Calculated properties

Formula & System & Method & Remark & per-cell infrared absorption intensity for light polarized normal to the surface [km/mol] \\
\hline
low-cristobalite SiO$_{2}$(101) (single-silanol coverage: 4.9 nm⁻²) & band of the O-H stretch of weakly hydrogen-bonded OH bonded to Si (the lower in wavenumber of 2 such; one mode per cell) at the reacting site after the step O-SiMe3* + ZnEt2 → O-ZnEt* + SiMe3Et (earlier: SiMe3(NMe2) binds at O-H and loses NMe2 as HNMe2), 1.6 nm² cell & r2SCAN+rVV10 & not checked against measurements; the product may have lower forms & 0.1 \\